Calculated properties

r²SCAN+rVV10 run on NdNiSnH in Pnma, orthorhombic finished: bulk modulus B0 = 94 GPa
r²SCAN+rVV10 run on Y2IrGa3 in Pmc21 finished: mean atomic volume = 19.3 Å³ per atom
r²SCAN+rVV10 run on defect chalcopyrite ZnIn₂Te₄ finished: formation energy = -0.47 eV per atom
r²SCAN+rVV10 run on Ba₂Sr₆Ag in Fm3̄m, cubic finished: mean atomic volume = 54.1 Å³ per atom